First-principles data

* Ca-Ni-Rh compound CaNi3Rh2 (No. 191): r2SCAN net magnetization 0.64 μB per atom